First-principles data

rev-vdW-DF2 gives a sheet of Si3H (space group P-3m1) (2 layers) a thickness between the outermost atoms of 21.50 Å and an average interlayer distance d of 11.39 Å.
DFT-PBE gives Mg₂Zn₂SnSiO₈ (space group Imm2) a formation enthalpy of -2.07 eV per atom.
DFT-PBE gives the (010) surface plane of TiPtCuAl₃ (space group Amm2) (3.7 Å film) a surface energy of 1.65 J/m2.
DFT-PBE gives NaLiTa₂O₆ (space group R3) a computed bandgap of 3.35 eV.